Ba2GaGeN (space group P21/m) by r2SCAN meta-GGA → density 5.29 g/cm³, energy above competing phases -46 meV/atom, cohesive energy 3.87 eV/atom
Ag2In2Se3S (space group C2), (11-1) surface by r2SCAN+rVV10 → surface energy 0.49 J/m²